Computed values

crystal, space group, method, result
Au₄ICl₃, "Cmm2, No. 35", r2SCAN+rVV10 shifted to the HSE06 gap, computed optical absorption onset relative to Eg 0.57 eV; photon energy at which the direct absorption coefficient reaches 10 μm⁻¹ 3.55 eV; α_direct at λ = 589 nm 0.00 per μm; ideal solar conversion efficiency of a 0.5 micron thick PV cell without phonon-assisted absorption 5.3 %
Pd₂SnSi, "Pmn2₁, No. 31", r2SCAN, G-modulus 50.9 GPa; Young's modulus of elasticity 135 GPa; Poisson's ratio (μ) 0.33; density ρ 8.76 g/cm^3; modulus of hydrostatic compression 131 GPa; universal elastic anisotropy index 1.4
BaBiAtO₆, "P312, No. 149", r2SCAN, electron effective mass 2.40 mₑ
Mg₆AgIn₂, "C2/m, No. 12", r2SCAN, real permittivity ε′ at 633 nm -32; ε2 at 633 nm 19